Calculated properties

r2SCAN+rVV10 with HSE06 band edges gives Pnma CaZrO3(010) on Pm-3m PbTiO3(100) a VBM of the film relative to the substrate of -1.07 eV and a CBM of the film relative to the substrate of 1.86 eV.
r2SCAN+rVV10 gives a B1 MgO (100)/body-centered cubic Nb (100) junction (remark: an idealized interface; this method failed its lab check) a static (relaxed-ion) inverse interfacial capacitance of -1.6 m²/F and a static EOT adder with relaxed ions of -0.5 Å.
r2SCAN with HSE06 band edges predicts that the largely disordered Al3Ru–a-HfO2 interface, with 4.5 O/nm² at the interface (remark: a learned potential made the glass; doubtful) has a barrier height ΦBp of 4.258 eV.
HSE06 predicts that the Al0.25Ga0.75As/GaAs(001) heterostructure with an interfacial As atom replaced by Sb (1.56×10¹⁴/cm²) has a segregation energy E_seg from the GaAs interior of 0.00 eV, a segregation energy E_seg from the Al0.25Ga0.75As interior of -0.07 eV, a dopant energy in bulk Al0.25Ga0.75As relative to bulk GaAs of 0.07 eV and a shift in band alignment of Al0.25Ga0.75As with respect to GaAs of 0.00 eV.
HSE06 + spin-orbit coupling gives the interface of GaAs with Al0.25Ga0.75As0.875Sb0.125 (substrate: GaAs(001)) a CBM of the second layer relative to the first layer of 0.207 eV, a VBM of the first layer relative to the second layer of -0.087 eV, a computed Eg(first layer) of 1.304 eV and a computed Eg(second layer) of 1.424 eV.
r2SCAN+rVV10 with HSE06 band edges gives cubic ZnAl2O4 (100) with a tetragonal PbTiO3 (100) overlayer a VBM of the film relative to the substrate of 1.55 eV and a CBM of the film relative to the substrate of -1.63 eV.
r2SCAN with HSE06 band edges gives a TaSi2/Si (111) Schottky contact (remark: this method failed its lab check) a barrier height ΦBn of 0.49 eV and a barrier height ΦBp of 0.63 eV. Measurements on TaSi2 on Si find a Schottky barrier for electrons of 0.59 eV ((100) face, n-type Si, polycrystalline silicide) and a Schottky barrier for holes of 0.715 eV (p-type Si, C-V).
r2SCAN+rVV10 predicts that a Cu3Au-type VIr3 (110)/cubic La2Hf2O7 (110) junction has a minimum interfacial distance of 1.78 Å and an interfacial dipole energy of 1.40 eV.
r2SCAN+rVV10 gives an orthorhombic Ba2ZnBi2 (010)/hexagonal CdSe (11-20) junction a work of separation of 0.78 J/m2, a minimum interfacial distance of 3.01 Å and an interfacial dipole energy of -2.29 eV.
r2SCAN+rVV10 with HSE06 band edges predicts that the B1 HoS (100)/tetragonal K2UO4 (001) interface (remark: this method failed a lab check: a barrier's change between two metals on one substrate; 4f levels left out) has a barrier height ΦBn of 0.62 eV and a barrier height ΦBp of 2.67 eV.
r2SCAN+rVV10 with HSE06 band edges gives TiN (001)/ZnF2 (110) (rutile structure) a barrier height ΦBn of 0.25 eV.
r²SCAN predicts that Ti on diamond(001) has an interface energy E_int of 1.85 J/m2.